DFT results

Calculations on Rh2Pt9Au intermetallic (#123) with r2SCAN yield a mean Bader basin volume (Rh) of 13.4 Å³, a mean Bader basin volume (Pt) of 15.7 Å³ and a mean Bader basin volume (Au) of 15.6 Å³.

Calculations on La6In5Sn intermetallic (#65) with r2SCAN yield a mean Bader basin volume (La) of 26.3 Å³, a mean Bader basin volume (In) of 35.1 Å³ and a mean Bader basin volume (Sn) of 38.1 Å³.

With r²SCAN+rVV10, we obtain for W2MoSe2S4 (#156) a mean Bader basin volume (W) of 13.3 Å³, a mean Bader basin volume (Mo) of 12.6 Å³, a mean Bader basin volume (Se) of 24.2 Å³ and a mean Bader basin volume (S) of 21.9 Å³.

With r2SCAN, we obtain for Sc5Co2PdIn2 intermetallic (#127) a mean Bader basin volume (Sc) of 12.0 Å³, a mean Bader basin volume (Co) of 21.5 Å³, a mean Bader basin volume (Pd) of 29.0 Å³ and a mean Bader basin volume (In) of 29.7 Å³.

Calculations on the thallium mercury plutonium oxide Tl4HgPu3O12 (#12) with r²SCAN+U yield a mean Bader basin volume (Tl) of 25.9 Å³, a mean Bader basin volume (Hg) of 18.9 Å³, a mean Bader basin volume (Pu) of 13.9 Å³ and a mean Bader basin volume (O) of 13.7 Å³.

With r²SCAN+U, we obtain for Tl2V5O13 (I4mm) a mean Bader basin volume (Tl) of 29.0 Å³, a mean Bader basin volume (V) of 7.7 Å³ and a mean Bader basin volume (O) of 16.8 Å³.

With r2SCAN, we obtain for SrYAg2 (P4/mmm) a mean Bader basin volume (Sr) of 21.6 Å³, a mean Bader basin volume (Y) of 17.3 Å³ and a mean Bader basin volume (Ag) of 33.8 Å³.

With r²SCAN+rVV10, we obtain for NbSbTe4 (#36) a mean Bader basin volume (Nb) of 15.4 Å³, a mean Bader basin volume (Sb) of 25.3 Å³ and a mean Bader basin volume (Te) of 34.8 Å³.

Calculations on Ca2CoIr3Ga4 intermetallic (#115) with r2SCAN yield a mean Bader basin volume (Ca) of 13.3 Å³, a mean Bader basin volume (Co) of 15.4 Å³, a mean Bader basin volume (Ir) of 26.2 Å³ and a mean Bader basin volume (Ga) of 14.7 Å³.

With r2SCAN, we obtain for Zr3Cu2Al (P4/mmm) a mean Bader basin volume (Zr) of 16.4 Å³, a mean Bader basin volume (Cu) of 18.4 Å³ and a mean Bader basin volume (Al) of 21.4 Å³.

Calculations on PbZnNiO4 (Imma) with r²SCAN+U yield a mean Bader basin volume (Pb) of 13.3 Å³, a mean Bader basin volume (Zn) of 11.4 Å³, a mean Bader basin volume (Ni) of 8.9 Å³ and a mean Bader basin volume (O) of 12.7 Å³.

With r2SCAN, we obtain for NaBiCrMoO8 (#82) a mean Bader basin volume (Na) of 8.3 Å³, a mean Bader basin volume (Bi) of 16.4 Å³, a mean Bader basin volume (Cr) of 6.7 Å³, a mean Bader basin volume (Mo) of 9.9 Å³ and a mean Bader basin volume (O) of 14.2 Å³.